First-principles data

Q: What does r2SCAN shifted to the HSE06 gap give for Hf₂N₂O (P1, triclinic)?
A: The optical absorption edge at 1 μm⁻¹ (direct transitions only) is 3.67 eV, the theoretical absorption threshold measured from the band-gap energy is 0.59 eV, the optical absorption edge at 10 μm⁻¹ (direct transitions only) is 4.23 eV, the α at 589 nm (direct transitions only) is 0.00 per μm and the η_max of an ideal 0.5 μm thick solar cell (direct transitions only) is 1.1 %.

Task: estimate the r2SCAN result for Cu₂PtRh (C2/m, monoclinic).
Answer: Rh spin moment magnitude (with SOC) 0.16 Bohr magnetons

Task: estimate the r2SCAN result for Al₃CaFe (Pm3̄m, cubic).
Answer: bare conduction-electron plasma energy Ep 2.02 eV, lowest plasmon energy 13.88 eV, total solar absorptance of an opaque surface 58 %, fraction of daylight transmitted by a 10-nm-thick film 24 % and mean interband ε″ (800–2500 nm) 7.3

Task: estimate the r2SCAN result for PtTiZn₂ (F4̄3m, cubic).
Answer: electronic density of states at the Fermi level N(EF) 0.38 per eV per atom